With r²SCAN+rVV10, we obtain for Cs₂Pd₃Te₄ (Fmmm) an electron mass parallel to the a-axis of 0.46 m0, an electron m* (∥ c) of 0.80 m0 and an electron mass parallel to the b-axis of 1.2 m0.

Calculations on Cs₃PtH₅ (P4/mbm) with r2SCAN yield an electron mass m* in the basal (ab) plane of 0.98 m0 and an electron m* (∥ c) of 0.69 m0.

Calculations on PrGdCu₂O₂Se₂ (P4mm) with r2SCAN yield an electron mass m* in the basal (ab) plane of 0.29 m0 and an electron m* (∥ c) of 0.45 m0.

Calculations on Na3Ce2YSe6 (C2/m) with r²SCAN+rVV10 yield an effective mass of electrons at an angle of 6° to the normal of the ab plane of 2.0 m0, an effective electron mass at 6° to the a direction of 2.3 m0 and an electron mass parallel to the b-axis of 2.3 m0.

With r²SCAN+rVV10, we obtain for NaAcPo₂ (R3̄m) an electron mass m* in the basal (ab) plane of 0.41 m0 and an electron m* (∥ c) of 0.50 m0.

With r2SCAN, we obtain for Li₂HfN₂ (P3̄m1) an electron mass m* in the basal (ab) plane of 0.52 m0 and an electron m* (∥ c) of 4.2 m0.

Calculations on SrLa₂Cr₂O₇ (I4/mmm) with r²SCAN+U yield an electron mass m* in the basal (ab) plane of 0.82 m0 and an electron m* (∥ c) of 3.2 m0.

Calculations on Ca₂AuP (R3m) with r²SCAN+rVV10 yield an electron mass m* in the basal (ab) plane of 0.36 m0 and an electron m* (∥ c) of 1.5 m0.